Calculated properties

ZnPd3Sc2Si4 (P-4m2, no. 115), at the lattice parameters of Y2Pd3ZnSi4
functional: DFT (PBEsol)
computed band gap: 0.0 eV

CuAg2PCl6 (R3)
functional: r2SCAN+D3(BJ)
volume: 31 Å³/atom

AlNiTlF6 (P312, no. 149)
functional: DFT (r2SCAN)
remark: doubtful
hole mass (harmonic mean over directions): 8.709 m_e

SrIrIn2 (Cmcm)
functional: LDA (VWN)
density of states within about 0.2 eV of the Fermi level: 0.512 states/eV per atom

PtCr2WC (P4/mmm, no. 123), under biaxial strain of -0.5% in the (001) plane
functional: r2SCAN+rVV10
volume: 12 Å³/atom

Co3RhRu3 (R3m, no. 160)
functional: DFT (PBEsol)
net magnetic moment: 0.5 μB/atom

Li3K2Br5 (C2/m, no. 12)
functional: DFT (r2SCAN)
lattice constant a: 14.40 Å
lattice constant b: 4.216 Å
lattice constant c: 10.05 Å
density: 3.055 g/cm³
mean distance to the nearest neighbour: 2.696 Å
β of the conventional cell: 117.4 °

rhombohedral Al4C3, +1.12% [0001]/[11-20] shear strain
functional: hybrid DFT (HSE06)
computed smallest direct gap: 2.917 eV
hole mass (harmonic mean over directions): 0.712 m_e
energy relative to the unstrained cell: 0.520 meV/atom
shear stress: 1.304 GPa

Al2InZnMg (I4mm, no. 107)
functional: DFT (PBEsol)
lowest optical phonon at the zone centre (negative if imaginary): 69.76 cm⁻¹

Al3NiTi2 (Cmmm, no. 65)
functional: DFT (PBEsol)
formation energy: -0.5 eV/atom

ZnCd5S2Te4 (Cm, no. 8)
functional: PET-OMat-S (machine-learned potential)
bulk modulus: 40 GPa

Cd2Hg5S4Se3 (R3m)
functional: DFT (r2SCAN)
density: 6.889 g/cm³
mean distance to the nearest neighbour: 2.593 Å
lattice constant a: 4.264 Å
lattice constant c: 73.14 Å
mean distance from the Hg site to its 4 nearest neighbours: 2.610 Å

Zn3Se2Te (I-4m2, no. 119)
functional: hybrid DFT (HSE06)
onset of strong absorption (10 per μm): 3.551 eV
reflectance at 589 nm: 21.05 %
refractive index at 589 nm: 2.695
extinction coefficient at 589 nm: 0.015
refractive index at 193 nm: 2.538
extinction coefficient at 193 nm: 2.530

Ta3B2 (P4/mbm, no. 127)
functional: hybrid DFT (HSE06)
density of states within about 0.2 eV of the Fermi level: 0.199 states/eV per atom

CuBaSO6 (P312, no. 149)
functional: MACE-MPA-0 (machine-learned potential)
elastic constant C44: 26.06 GPa
Poisson's ratio (Hill average): 0.327
longitudinal speed of sound in a polycrystal: 5.400 km/s
transverse speed of sound in a polycrystal: 2.741 km/s
elastic Debye temperature: 383.5 K

AlReV2 (P42/mmc, no. 131)
functional: LAK
formation energy: -0.4 eV/atom

In2AuNi5 (I4/mmm, no. 139)
functional: r2SCAN-L
net magnetic moment: 0.1 μB/atom

Sr2SnTe3 (P-3m1)
functional: evGW0@PBEsol
computed band gap: 2.0 eV

B2 RuTa, at 4.5 GPa
functional: r2SCAN-L
computed band gap: 0.0 eV

AuCl3 (P21/c, no. 14), under biaxial strain of +1% in the (001) plane
functional: GW (G0W0@r2SCAN)
computed smallest direct gap: 3.742 eV

Ag2ScNaCl6 (R3, no. 146), at 3 GPa
functional: SevenNet-l3i5 (machine-learned potential)
volume: 23 Å³/atom

Pd8Co3 (C2/m, no. 12)
functional: DFT (r2SCAN)
net magnetic moment: 0.8 μB/atom

W3MoNb12 (I4/mmm, no. 139), under biaxial strain of +0.5% in the (001) plane
functional: MACE-MPA-0 (machine-learned potential)
energy relative to the unstrained cell: 1.022 meV/atom
mean in-plane stress, positive in tension: 1.843 GPa

AsNO (Cc), on the lattice of PNO
functional: hybrid DFT (HSE06)
computed smallest direct gap: 5.255 eV
shear modulus (Hill average): 24.07 GPa
Young's modulus (Hill average): 65.05 GPa
Poisson's ratio (Hill average): 0.351
longitudinal speed of sound in a polycrystal: 4.807 km/s
transverse speed of sound in a polycrystal: 2.301 km/s